We ran optB88-vdW//rev-vdW-DF2 on Al(C₂H₅) surface species on a Ni₂Al₃(101̄1) slab with aluminum termination (remark: the same calculation in rev-vdW-DF2 missed its lab check) and found that its E_form (ref. Al(s), CH₄(g), H₂(g)) is 0.54 eV.